DFT results

Crystal  Theory  Remark  E_th (thermochemical, 0 K) [eV]
gas-phase dissociative electron attachment e⁻ + SiF2(OSiMe3) → SiF(OSiMe3) + F⁻  B2GP-PLYP-D3(BJ)//ωB97X-D3(BJ)  not checked against measurements  1.24